1. V4C2PS (P-6m2): DFT (r2SCAN) hydrostatic bulk modulus 220 GPa
2. Ba6Mg23 (Fm-3m): DFT (r2SCAN) hydrostatic bulk modulus 25.8 GPa
3. Cs2CaMgAs2 (P-4m2): r2SCAN+rVV10 hydrostatic bulk modulus 25.1 GPa
4. Ba2Ca3Mg2 (Cmmm): DFT (r2SCAN) hydrostatic bulk modulus 12.8 GPa
5. Cu2WTe4 (I-42m): r2SCAN+rVV10 hydrostatic bulk modulus 24.4 GPa
6. matlockite-type CaHCl: DFT (r2SCAN) hydrostatic bulk modulus 41.0 GPa
7. Ba2TiSnO6 (Fm-3m): DFT (r2SCAN) hydrostatic bulk modulus 169 GPa
8. YbCo2Ge2 (I4/mmm): DFT (r2SCAN) hydrostatic bulk modulus 98.5 GPa
9. Sc2V3Si4 (P41212): DFT (r2SCAN) hydrostatic bulk modulus 145 GPa
10. RhIr3Si4 (Pm): DFT (r2SCAN) hydrostatic bulk modulus 222 GPa
11. ordered Cs0.5Rb1.5AgAs (Pm): r2SCAN+rVV10 hydrostatic bulk modulus 21.7 GPa
12. Sc3AuC2 (P63/mmc): DFT (r2SCAN) hydrostatic bulk modulus 113 GPa
13. Zr3Se4 (C2/m): DFT (r2SCAN) hydrostatic bulk modulus 75.4 GPa
14. Ba5Ga2Se8 (Cmce): r2SCAN+rVV10 hydrostatic bulk modulus 36.8 GPa
15. Ba3LaInO6 (R-3c): DFT (r2SCAN) hydrostatic bulk modulus 89.2 GPa
16. Sr8AsN4 (C2/m): r2SCAN+rVV10 hydrostatic bulk modulus 34.1 GPa
17. YAgGe2S6 (C2/c): DFT (r2SCAN) hydrostatic bulk modulus 43.9 GPa
18. Sr6PdCu (R-3): DFT (r2SCAN) hydrostatic bulk modulus 16.9 GPa
19. AlVO4 (Cmcm): DFT (r2SCAN) hydrostatic bulk modulus 117 GPa
20. CeRu2B2 (Fddd): DFT (r2SCAN) hydrostatic bulk modulus 169 GPa
21. TmZrSb (I4/mmm): DFT (r2SCAN) hydrostatic bulk modulus 84.0 GPa
22. Pd3Cu (P6_3/mmc): DFT (r2SCAN) hydrostatic bulk modulus 174 GPa
23. ErAgW2O8 (C2/m): DFT (r2SCAN) hydrostatic bulk modulus 121 GPa
24. Mg5NiPd4 (P4/mmm): DFT (r2SCAN) hydrostatic bulk modulus 103 GPa